Calculated properties

* perovskite BaTiO3 with 1 Ge for Ti in 8 formula units, stress-free, space group R3m: GGA-PBEsol (remark: not checked against measurements) ω_min of the optical phonons at Γ (40-atom cell, nonanalytic term excluded) 93 cm^-1, highest optical phonon frequency at q = 0 (40-atom cell, no non-analytical correction) 767 cm^-1
* pair of neutral Mg and S atoms in vacuum, lowest electronic state found, relative to the separate atoms: scalar-relativistic CCSD(T) (remark: not checked against measurements) interatomic potential at 1.5 Å 5.798 eV, interatomic potential at 1.6 Å 2.755 eV, interatomic potential at 1.8 Å -0.635 eV, interatomic potential at 2 Å -1.859 eV
* gaseous Co(CH3O)(CO)2: PBE0-D3(BJ)//ωB97X-D3(BJ) (remark: the singlet is spin-contaminated, so the true gap may be twice this) ΔE(triplet → singlet) 32.9 kJ mol⁻¹
* the gas-phase dissociative electron attachment e⁻ + Ta(NH2)3 → Ta(NH2)2 + NH2⁻: r²SCAN-D4//ωB97X-D3(BJ) (remark: not checked against measurements) 0 K thermochemical limit for the reaction 3.62 eV
* In2O3 in the amorphous phase, In atom (bonded to 6 O; to 5 O without the defect; 3.79 Å from the defect) at interstitial H (charge -1; as a hydroxyl; nearest metals In at 2.3 Å, In at 2.6 Å, In at 2.7 Å, In at 2.8 Å and In at 3.0 Å): r²SCAN (remark: such values missed their lab check, which had only other elements; a learned potential made the glass; it may ionize in a larger cell; metals trap two of the electrons, and in HSE06 such forms are almost never as stable as charge +1; includes a lasting rearrangement of the glass) quadrupole coupling constant C_Q of ¹¹⁵In 219 MHz, asymmetry ηQ of the quadrupole coupling tensor 0.74
* [Ga(H2O)6]3+ + C2H4NO2- = [Ga(C2H4NO2)(H2O)4]2+ + 2 H2O (aqueous), ligand, in any protonation state: acetohydroxamate: ωB97M-V/SMD//B3LYP-D4 with no outer waters (remark: this method missed its lab check; the method's mean absolute error on like measurements is 8.1 log units) log10 of the association constant at 25 °C 27.0, standard-state reaction Gibbs free energy (25 °C) -154.3 kJ mol⁻¹
* C15 Rh2Lu (space group Fd-3m, No. 227), r2SCAN structure: PBEsol + Boltzmann transport with a constant mean free path (remark: the same calculation in r2SCAN missed its lab check) apparent carrier concentration from the magnitude of the mean Hall coefficient at 295 K 3.36 ×10²² cm⁻³, 295 K Hall mobility per nm of MFP 1.19 cm² V⁻¹ s⁻¹
* methylated amorphous SiO2 with 2.8 Si-CH3/nm² and 1.4 OH/nm² (model of SiOCH), reaction O-H* + MoCl5 → O-MoCl4* + HCl at a full inhibitor layer of (dimethylamino)trimethylsilane (bound by SiMe3(NMe2) + H* → SiC3H9* + C2H7N; 0.7 per nm²), 1.45 nm² cell: r²SCAN+rVV10 (remark: not checked against measurements; one patch of a glass that a learned potential made; the slab may have a lower form) ETS − E(separated reactants) 1.60 eV, activation energy from the adsorbed state 2.15 eV, ΔETS, inhibited minus uninhibited surface, each at its best site 1.75 eV, reaction energy with the products still adsorbed, referenced to the separated reactants 0.71 eV, net reaction energy with reactants and products at infinite separation 0.96 eV
* an isolated pair of neutral Mo and La atoms, lowest electronic state found, relative to the separate atoms: scalar-relativistic CCSD(T) (remark: not checked against measurements) interatomic potential at 1.5 Å 24.54 eV, interatomic potential at 1.6 Å 13.73 eV, interatomic potential at 1.8 Å 2.610 eV, interatomic potential at 2 Å -1.194 eV
* Sn_ad on free-standing puckered single-layer SnSe: r²SCAN+rVV10+SOC (remark: such values missed their lab check) (-/0) CTL above the VBM 1.16 eV, (-/0) CTL below the CBM 0.14 eV, (0/-1) transition level referenced to vacuum -3.49 eV
* the gas-phase ion-pair formation e⁻ + TiCp(NH2) → Ti(NH2)⁺ + Cp⁻ + e⁻: CCSD(T)//ωB97X-D3(BJ) (remark: not checked against measurements) 0 K thermochemical limit for the reaction 9.16 eV
* regular aluminum-oxygen bond near the interface of amorphous Al2O3 on amorphous In3GaZn2O8, 2.8 Å into the amorphous Al2O3 from interface 2, total charge 0, reaction: Al-O + H2 → Al-H + H-O: HISS (remark: one path at one site in one model; the products have a lower arrangement; not checked against measurements) energy of the reaction-path end point relative to the neutral site and H2 at infinite separation 1.85 eV
* C (space group Fd-3m), in hydrostatic tension: RPBE hydrostatic tensile stress at a mean linear strain of 0.8% 9.59 GPa, hydrostatic tensile stress at a mean linear strain of 2% 22.3 GPa, hydrostatic tensile stress at a mean linear strain of 4% 39.4 GPa, hydrostatic tensile stress at a mean linear strain of 6% 52.4 GPa, hydrostatic tensile stress at a mean linear strain of 8% 62.0 GPa, hydrostatic tensile stress at a mean linear strain of 10% 68.7 GPa
* non-crystalline In-Zn oxide of metal composition In:Zn = 1:5, Zn atom (bonded to 4 O; to 5 O without the defect; 2.39 Å from the defect) at an O vacancy (charge 0; the missing O was bonded to 4 Zn; nearest metals Zn at 1.5 Å, Zn at 1.8 Å, Zn at 2.0 Å, Zn at 2.4 Å and Zn at 3.2 Å): LAK on r²SCAN geometries (remark: such values missed their lab check; a learned potential made the glass) ⁶⁷Zn quadrupole coupling C_Q (eQV_zz/h) -18.9 MHz
* breakdown of surface-bound Al(N(CH3)2)(CH3) into Al(CH3) and N(CH3)2 adsorbates on the aluminum-terminated (110) face of γ-phase TiAl: r²SCAN+rVV10//rev-vdW-DF2 (remark: the same calculation in rev-vdW-DF2 missed its lab check; the slab's lower magnetic state isn't used) energy barrier for the surface reaction from the adsorbed initial state 0.79 eV
* the gas-phase dissociative ionization e⁻ + AsF3 → AsF2 + F⁺ + 2 e⁻: PBE0-D3(BJ)//ωB97X-D3(BJ) (remark: not checked against measurements) 0 K thermochemical limit for the reaction 22.26 eV
* Mo(PF2)2(PF3)2* → Mo(PF2)2(PF3)* + PF3* on Mo(110): r²SCAN+rVV10//rev-vdW-DF2 (remark: this method puts whole depositions too far uphill; a ligand is bound by another atom than usual) ΔE of reaction with adsorbates at infinite separation -0.53 eV
* Ta_5 on tetragonal W2N (β-Mo2N type), clean (001) surface, unreacted with the surface: RPBE (remark: the same calculation in r2SCAN+rVV10 missed its lab check; rests on an intact structure that is metastable against reacting with the surface; the surface is metastable, as it has a lower form) energy of the heaped or upright form less the flat-lying form 0.08 eV
* InGaZnO4 (space group P2/m), vacancy of Zn, Ga and Zn ordered in rows, charge -1, spin 1/2, about Cs symmetry, nucleus: In with 6 O at 2.13 to 2.23 Å, 2.21 Å from the atom with the most spin, mean of 2 alike: DD-PBE0 on HSE06 geometries (remark: this charge is never the stable one) ¹¹⁵In nuclear quadrupole coupling constant 191 MHz, net spin within the atom's Voronoi cell -0.006 electrons
* a-InGaZnO (In:Ga:Zn = 2:1:1), Zn atom (bonded to 4 O at 1.93 to 2.02 Å), defect-free, quenched sample 5: HSE06 on r²SCAN geometries (remark: such values missed their lab check; a learned potential made the glass) ⁶⁷Zn quadrupole coupling C_Q (eQV_zz/h) -18.6 MHz
* a-InGaZnO (In:Ga:Zn = 1:3:6), Ga atom (bonded to 4 O at 1.79 to 1.87 Å), defect-free, quenched sample 3: r²SCAN with semicore states (remark: such values missed their lab check; a learned potential made the glass) C_Q(⁷¹Ga) -17.3 MHz
* diamond cubic silicon, Zr substitutional (ZrSi), charge 0, atom: Si with 3 Si at 2.31 to 2.40 Å and 1 Zr at 2.55 Å, 2.5 Å from the defect: r²SCAN ΔSCF (remark: such values missed their lab check; one k-point can split like atoms by about 0.3 eV; the frozen core may make Si's shifts 10 to 20% too large) EB(Si 2p) − EB(Si 2p, perfect crystal) -0.68 eV, initial-state component of the silicon 2p XPS chemical shift, referenced to the defect-free host -0.59 eV, final-state term of the Si 2p CLS (referenced to the defect-free bulk) -0.09 eV
* H-transfer step from adsorbed CCHCH2CCCH2CH2CHO to the Ru(0001) surface, CCHCH2CCCH2CH2CHO* → CCHCH2CCCH2CH2CO* + H*: harmonic transition-state theory on rev-vdW-DF2 (remark: this method missed its lab check on barriers) 200 °C forward rate constant, log10(k/s⁻¹) 12.1, 300 °C forward rate constant, log10(k/s⁻¹) 12.4, 400 °C forward rate constant, log10(k/s⁻¹) 12.6, log10(k_rev/s⁻¹) at 300 °C, per site at unit coverages 6.9
* gas-phase reaction Sb(iBu)Cl2 → SbCl2 + iBu: a collision-limit estimate on PBE0-D3(BJ) (remark: not checked against measurements) log10 of the upper-bound first-order rate constant (s⁻¹) in the high-pressure limit at 200 °C -6.0, log10 of the upper-bound first-order rate constant (s⁻¹) in the high-pressure limit at 300 °C -1.4, log10 of the upper-bound first-order rate constant (s⁻¹) in the high-pressure limit at 400 °C 1.7
* gas-phase dissociative electron attachment e⁻ + In(iPr)2 → In(iPr) + iPr⁻: B2GP-PLYP-D3(BJ)//ωB97X-D3(BJ) (remark: not checked against measurements) 0 K thermochemical limit for the reaction 1.06 eV
* CH3C(CH3)NH adsorbed on Al-terminated Al3Ta(110): detailed balance with unit sticking on rev-vdW-DF2 (remark: this method missed its lab check on binding energies) log10 of the thermal desorption rate constant k_des in s⁻¹ at 200 °C 4.1, log10 of the thermal desorption rate constant k_des in s⁻¹ at 300 °C 6.2, log10 of the thermal desorption rate constant k_des in s⁻¹ at 400 °C 7.7
* gas-phase EI fragmentation AuCl(N2) + e⁻ → [Au(N2)]⁺ (rearrangement ion) + Cl + 2e⁻: B2GP-PLYP-D3(BJ)//ωB97X-D3(BJ) (remark: not checked against measurements) 0 K thermochemical limit for the reaction 12.21 eV
* a Ge dangling bond (backed by three O) near the interface of GeO2 on Ge(001), 3.7 Å into the amorphous GeO2 from interface 2, total charge 0, reaction: Ge• + NH3 → Ge-NH2 + H: LC-ωPBE (remark: one path at one site in one model; the bonds that change differ from those named; an end point may not be fully relaxed; the end is hardly a minimum; the products have a lower arrangement; not checked against measurements) reverse energy barrier 0.04 eV
* reaction Ir(CH3C(O)CHC(CH2)O)(acac)2* → Ir(acac)2* + CH3C(O)CHC(CH2)O* on Si-terminated IrSi(011) (axes b < a < c), acac: acetylacetonate: harmonic transition-state theory on rev-vdW-DF2 (remark: this method missed its lab check on barriers; the barrier may be too low, as DFT didn't follow the whole path; DFT didn't follow the whole path) 200 °C forward rate constant, log10(k/s⁻¹) 0.9, 300 °C forward rate constant, log10(k/s⁻¹) 3.0, 400 °C forward rate constant, log10(k/s⁻¹) 4.4, log10(k_rev/s⁻¹) at 300 °C, per site at unit coverages -18.6
* amorphous Si3N4 with 4.3 NH2 and 4.3 NH per nm², isopropoxodimethylaluminium adsorbed, 1.16 nm² cell, gas at 10 Pa: transition-state theory on ωB97M-V//r²SCAN+rVV10 (remark: not checked against measurements; one patch of a glass that a learned potential made; the slab has a lower form) log10 θ_mol,eq (fractional, non-reactive) at 250 °C 0.0
* the gas-phase dissociative electron attachment e⁻ + RuFCl → RuF⁻ + Cl: PBE0-D3(BJ)//ωB97X-D3(BJ) (remark: not checked against measurements) 0 K thermochemical limit for the reaction 3.06 eV
* gas-phase reaction Si(OCH3)3(CH2CH2CH3) + SiH3OH → Si(OCH3)2(OSiH3)(CH2CH2CH3) + CH3OH, second reactant: a molecular model of a lone silanol, in its smallest model; surface modeled: silica: ωB97M-V//ωB97X-D3(BJ) Eckart transmission coefficient for the highest-energy transition state at 100 °C 1.5, Eckart transmission coefficient for the highest-energy transition state at 200 °C 1.3, Eckart transmission coefficient for the highest-energy transition state at 300 °C 1.2, Eckart transmission coefficient for the highest-energy transition state at 400 °C 1.1